Computed values

Task: estimate the LDA (VWN) result for TiRuCu2 in P4/mmm.
Answer: N(E) within ~0.2 eV of E_F 0.267 states/eV per atom and average v_F 3.045 10⁵ m/s